Calculated properties

compound & space group & system & functional & result \\
\hline
Ti2Ni2CuAl5 & P4/mbm & (100) surface, 13.0 Å film & HSE12 & electronic DOS in a window of about ±0.2 eV centered on the Fermi energy 0.279 states/eV per atom \\
ordered Sn$_{0.3}$Ge$_{0.1}$Si$_{0.6}$ & Cm & gallium replacing tin (Ga$_{\mathrm{Sn}}$) (site 1 of 3), 1 in 9 & r2SCAN meta-GGA & substitution energy -0.10 eV \\
ordered Sn$_{0.5}$Ge$_{0.5}$ & P-6m2 & silicon replacing germanium (Si$_{\mathrm{Ge}}$) (site 3 of 3), 16.7% Si & HSE06 hybrid DFT & calculated widest gap in the density of states around E$_F$ 0.223 eV; calculated HOMO-LUMO energy gap ΔE$_{HL}$ 0.223 eV \\
Mg$_8$Rh$_2$Au intermetallic & C2/m & (001)-oriented surface, 18.5 Å film & HSE06 hybrid DFT & electronic DOS in a window of about ±0.2 eV centered on the Fermi energy 0.353 states/eV per atom \\